Simulation summary

diffusion of the interstitial N along the coincidence interface of C54 TiSi2(001) with N-terminated wurtzite AlN(000-1), matched at 4:9 surface cells, rotated by 0.1°, AlN strained by 2.5% and 1.9%, with a the shortest axis and c the longest by r²SCAN (remark: this method missed its lab check; an idealized interface) => defect formation energy at the boundary minus that of the same defect in bulk TiSi2 -2.16 eV
wurtzite GaN, Ga_i–B_Ga complex, charge 0, spin 1/2, about Cs symmetry, nucleus: Ga with 4 N at 1.97 to 2.01 Å, 2.5 Å from the atom with the most spin by HSE06 => ⁶⁹Ga nuclear quadrupole coupling eQV_zz/h 12.0 MHz, asymmetry parameter η 0.49, net unpaired spin inside the atomic Voronoi polyhedron 0.012 electrons, atomic s spin population ρs (PAW sphere) 0.002 electrons, integrated p spin density inside the atomic PAW sphere 0.003 electrons, d-orbital spin population in the atom's PAW sphere 0.004 electrons
clean amorphous Al2O3 surface, Zn atom (in C2H5Zn; bonded to C, and to 2 O of the surface) of reacted ZnEt2 (split into C2H5Zn (on O) and C2H5 (on Al)), coverage 0.90 per nm² by HSE06 ΔSCF on r2SCAN+rVV10 geometries (remark: not checked against measurements; one small patch, and a learned potential made the glass; other products may be lower) => chemical shift of the Zn 2p3/2 binding energy relative to Zn bonded to 2 C in gaseous ZnEt2 -0.54 eV
beta-Ga2O3 [C2/m], Fe on Ga's site next to N on O's site, charge +1, spin 5/2, on the Ga site with 6 O at a mean 2.00 Å and the O site with 3 Ga at a mean 1.87 Å, about Cs symmetry, nucleus: O with 2 Ga at 1.83 to 1.95 Å and 1 Fe at 1.94 Å, 1.94 Å from the atom with the most spin, mean of 2 alike by HSE06 => principal component of A(¹⁷O) with the smallest absolute value -9.58 MHz, intermediate-magnitude principal value of the ¹⁷O hyperfine tensor -13.6 MHz, ¹⁷O HFC principal value Aii (greatest in magnitude) -17.8 MHz, core-polarization contribution to the ¹⁷O isotropic hyperfine coupling constant 3.81 MHz
interstitial C near the a-Al2O3/a-InGaZn4O7 interface, 1.8 Å into the amorphous InGaZn4O7 from interface 1, bonded to 3 O at charge +4, bonded to 1 O + 2 Zn at charge 0 by r²SCAN (remark: one site in one model; a metastable level in HSE06; the glass itself may hold the carrier; not converged with the cell's size; its depth differs with its charge; the same calculation in HSE06 missed its lab check) => Fermi level above the amorphous InGaZn4O7 VBM at which charge states +3 and +2 have equal formation energy 0.66 eV
an O vacancy near the interface of SiO2 on Si(110), 0.1 Å into the Si from interface 1, total charge 0, reaction: Si-Si + H2 → Si-H + H-Si by r2SCAN+rVV10 (remark: one path at one site in one model; not checked against measurements) => Ea (forward) 2.20 eV, ETS − EFS 2.39 eV, total-energy change from initial to final state -0.19 eV
zinc-blende GaAs, O_As–Mg_Ga complex, charge -2, Cs symmetry, atom: the defect's Mg, with 1 O, 3 As and 3 Ga as neighbours by r²SCAN => on-site IFC along the stiffest principal axis (rest of the lattice fixed) 9.42 eV/Å², on-site force constant along the intermediate principal axis (all other atoms fixed) 4.50 eV/Å², on-site force constant along the softest direction (all other atoms fixed) 3.27 eV/Å²
hexafluorobutadiene adsorbed on Si0.5Ge0.5(100), with OH on each dimer's Si and H on its Ge, on alternate sides of the row, coverage 0.82 per nm², intact by RPBE-D3//r2SCAN+rVV10 (remark: not checked against measurements; one random arrangement of the alloy; at best metastable, as a reacted form is lower in r2SCAN+rVV10) => ΔE_ads (negative means binding) -0.34 eV